1. pristine copper (111) substrate, surface Cu atom (bonded to 9 Cu, and to F of the adsorbate; 0.1 Å above the adsorbate-free surface's top heavy atom; one of 6 alike) beside intact adsorbed IF5, coverage = 1.14/nm2: r²SCAN+rVV10 (remark: partly dissociated, with a bond stretched by over 18%) Cu-Cu bond length (min) 2.48 angstrom, longest Cu-Cu bond distance 2.60 angstrom, distance from surface Cu to the bonded F atom of the adsorbate 2.12 angstrom